We ran r²SCAN+rVV10 on BaCe₂S₈Si₂ in Cc and found that its cell volume per atom is 24.9 A^3/atom.

When BaMgRhSr in R3m is calculated with r²SCAN+rVV10, the cell volume per atom is 36.3 A^3/atom.

We ran r2SCAN on La₂Ru₃ in Cmce and found that its cell volume per atom is 22.0 A^3/atom.

When La2MnZn3Ge4 in P-4m2 is calculated with r2SCAN, the cell volume per atom is 19.9 A^3/atom.

When F₆HfIn₂ in P3̄m1 is calculated with r²SCAN+rVV10, the cell volume per atom is 17.3 A^3/atom.

We ran r2SCAN on B₂Ru₅Sc₂Si in P4/mbm and found that its cell volume per atom is 12.8 A^3/atom.

When ordered Ti₃In₀.₅Ga₀.₅ in Pm3̄ is calculated with r2SCAN, the cell volume per atom is 17.2 A^3/atom.

We ran r2SCAN on Zr2B in Cmcm and found that its cell volume per atom is 16.9 A^3/atom.